With DFT (PBEsol), we obtain for GeRb₂Se₄Zn [I-42m, no. 121] (-1% biaxial strain in the (100) plane) a theoretical E_gap of 1.6 eV. With DFT (r2SCAN), we obtain for BeCd₃S₂Se₂ [R3m, no. 160] (+0.5% biaxial strain in the (10-10) plane) (remark: doubtful) an εs of 10.